Computed values

Formula  Space group  Case  Functional  Remark  Result
double perovskite barium indium niobate  -  In_Ba defect  r²SCAN with HSE06 band edges  -  spectral width of the emission at room temperature (h⁺ capture, initial q = 0) 0.70 eV
rhombohedral Sr2Ni2Ge  R-3m  -  r²SCAN+rVV10  -  Sr 4d PDOS at EF (states/eV/Sr atom) 0.54; Ni 3d PDOS at EF (states/eV/Ni atom) 0.51; Ge 4s PDOS at EF (states/eV/Ge atom) 0.023; Ge 4p PDOS at EF (states/eV/Ge atom) 0.36
LaCuOTe  P4/nmm  -  HSE06+SOC  -  S (undoped, τ ∝ 1/DOS, 900 K) 108 μV/K
glassy germanium-tellurium-selenium (47 at.% Ge, 25 at.% Te and 28 at.% Se)  -  -  r²SCAN with HSE06's shift  a learned potential made the glass; this method failed a lab check: Tauc gap, between like materials  calculated optical band gap (Tauc) 0.676 eV
orthorhombic Ca5Bi2As  Pnma  -  r²SCAN+rVV10  -  6s orbital population per Bi atom (occupied states) 1.8; bismuth 6s band centre (filled states only, valence band top at zero) -10.56 eV; 6p orbital population per Bi atom (occupied states) 4.9; bismuth 6p band centre (filled states only, valence band top at zero) -2.00 eV; 4s orbital population per As atom (occupied states) 1.8; arsenic 4s band centre (filled states only, valence band top at zero) -10.46 eV
ScO1.09N0.27 on top of GaN  -  -  r²SCAN  a learned potential made the glass  insulator density 3.675 g/cm3; insulator ε∞ 4.837
Bi3Ga5O12  Ia-3d  Bi on Ga's site, site 16a at 0 0 0, in the growth that favours it most  r²SCAN with HSE06 band edges  further charges may be stable  formation energy at the VBM for charge state +1 -0.04 eV
cubic U2Ni21B6  Fm-3m  -  r²SCAN  -  ε1 at 633 nm -1.9
monoclinic IrSi3P3  P2_1  -  HSE06+SOC  -  intrinsic carrier density at 900 K 1.1e+15 cm^-3
interface of Al0.9375Ga0.0625As0.375Sb0.625 with AlGaSb (62.5% Al) (substrate: In0.9375Al0.0625As(001))  -  -  HSE06+SOC  -  conduction band discontinuity ΔEc (positive if higher in Al0.625Ga0.375Sb) 0.167 eV
monoclinic K2Hg2NiBr8  C2/m  -  r²SCAN+U+rVV10  -  unsigned on-site spin magnetic moment (Ni, w/ SOC) 1.64 μB
rhombohedral Ba3IrPt  R-3m  -  r²SCAN+rVV10  -  principal component of the electric field gradient at the iridium site 20.4 ×10²¹ V/m²; η of the EFG at Ir 0.00; size of the Ir NMR quadrupolar coupling CQ 402 MHz; maximum iridium nuclear quadrupole resonance (NQR) frequency 201 MHz; principal component of the electric field gradient at the platinum site 0.69 ×10²¹ V/m²; η of the EFG at Pt 0.00